4H-SiC, pair made of substitutional O on the C site and substitutional B on the C site, 4H polytype, charge 0, Cs symmetry, atom: the defect's B, with 4 Si as neighbours by DFT-r2SCAN => single-atom spring constant k_max along the stiffest direction with all other atoms clamped 28.8 eV/Å², intermediate principal value of the onsite force-constant tensor Φ_ii (all other atoms clamped) 27.0 eV/Å², smallest eigenvalue of the on-site force-constant matrix with all other atoms held fixed 21.8 eV/Å²
MgO, pair made of substitutional F on the O site and substitutional B on the Mg site, charge -1, C1 but nearly Cs symmetry, atom: the defect's F, with 4 Mg as neighbours by DFT-r2SCAN => single-atom spring constant k_max along the stiffest direction with all other atoms clamped 15.6 eV/Å², intermediate principal value of the onsite force-constant tensor Φ_ii (all other atoms clamped) 10.4 eV/Å², smallest eigenvalue of the on-site force-constant matrix with all other atoms held fixed 4.13 eV/Å²
ZnO, pair made of substitutional Si on the Zn site and substitutional Cu on the Zn site, charge +1, C1 symmetry, atom: the defect's Si, with 4 O as neighbours by DFT-r2SCAN => single-atom spring constant k_max along the stiffest direction with all other atoms clamped 44.3 eV/Å², intermediate principal value of the onsite force-constant tensor Φ_ii (all other atoms clamped) 37.9 eV/Å², smallest eigenvalue of the on-site force-constant matrix with all other atoms held fixed 36.6 eV/Å²
rhombohedral AlLaO3, pair made of H in an interstitial position and H in an interstitial position, charge +2, Ci symmetry, atom: one of the defect's two H, with 1 O and 2 La as neighbours by DFT-r2SCAN => single-atom spring constant k_max along the stiffest direction with all other atoms clamped 40.7 eV/Å², intermediate principal value of the onsite force-constant tensor Φ_ii (all other atoms clamped) 4.75 eV/Å², smallest eigenvalue of the on-site force-constant matrix with all other atoms held fixed 1.85 eV/Å², E_ZP(H) − E_ZP(D) in the harmonic approximation 90 meV
wurtzite AlN (P63mc), C on N's site next to C on N's site, charge +3, Cs symmetry, atom: the other of the defect's two C, with 1 C and 4 Al as neighbours by DFT-r2SCAN => single-atom spring constant k_max along the stiffest direction with all other atoms clamped 46.4 eV/Å², intermediate principal value of the onsite force-constant tensor Φ_ii (all other atoms clamped) 12.3 eV/Å², smallest eigenvalue of the on-site force-constant matrix with all other atoms held fixed 5.36 eV/Å²
AlAs, pair made of substitutional Si on the Al site and substitutional C on the As site, charge 0, C3v symmetry, atom: the defect's C, with 1 Si and 3 Al as neighbours by DFT-r2SCAN (remark: further local modes may be missing) => single-atom spring constant k_max along the stiffest direction with all other atoms clamped 15.6 eV/Å², intermediate principal value of the onsite force-constant tensor Φ_ii (all other atoms clamped) 12.0 eV/Å², smallest eigenvalue of the on-site force-constant matrix with all other atoms held fixed 11.9 eV/Å²